DFT results

At the transition-state theory on HSE06-D3(BJ)//r2SCAN+rVV10 with a ωB97M-V cluster correction level, the etch step (*Ge)2(*GeH)Si(OH) + HCl(g) → (*Ge)2(*GeH)SiCl + H2O(g) (HCl replacing OH) on (100)-oriented Si$_{0.5}$Ge$_{0.5}$ with every surface dimer passivated as Si–OH and Ge–H, on alternate sides of the dimer row (reacting Si: initial d(Si-O) = 1.66 Å, d(Si-Ge) = 2.39, 2.39, 2.46 Å, 1.66 Å bond broken, 1.22 nm² supercell) (remark: r2SCAN+rVV10 missed its lab check on barriers; one random arrangement of the alloy) shows a log10 of the rate of crossing the barrier in s⁻¹ (from the gas at 1 Torr, per free site, 25 °C) of -6.4, a log10 of the rate of crossing the barrier in s⁻¹ (from the gas at 1 Torr, per free site, 250 °C) of -2.7, a log10 of the rate of crossing the barrier in s⁻¹ (from the gas at 1 Torr, per free site, 600 °C) of -0.6, a log10 of the rate constant of crossing the barrier in s⁻¹ (from the adsorbed state, 25 °C) of -2.6, a log10 of the rate constant of crossing the barrier in s⁻¹ (from the adsorbed state, 250 °C) of 3.8 and a log10 of the rate constant of crossing the barrier in s⁻¹ (from the adsorbed state, 600 °C) of 7.2. At the transition-state theory on HSE06-D3(BJ)//r2SCAN+rVV10 with a CCSD(T) cluster correction level, the etch step (*O)3Si(SH) + H2O(g) → (*O)2Si(OH)(SH) + *OH (H2O breaking the Si-O back bond) on α-cristobalite SiO$_{2}$(101) slab terminated by 4.9 single Si–OH groups per nm² of surface (1.63 nm² surface cell) (remark: r2SCAN+rVV10 missed its lab check on barriers) shows a log10 of the rate of crossing the barrier in s⁻¹ (from the gas at 1 Torr, per free site, 25 °C) of -22.6, a log10 of the rate of crossing the barrier in s⁻¹ (from the gas at 1 Torr, per free site, 250 °C) of -12.2, a log10 of the rate of crossing the barrier in s⁻¹ (from the gas at 1 Torr, per free site, 600 °C) of -6.6, a log10 of the rate constant of crossing the barrier in s⁻¹ (from the adsorbed state, 25 °C) of -20.7, a log10 of the rate constant of crossing the barrier in s⁻¹ (from the adsorbed state, 250 °C) of -7.0 and a log10 of the rate constant of crossing the barrier in s⁻¹ (from the adsorbed state, 600 °C) of 0.3.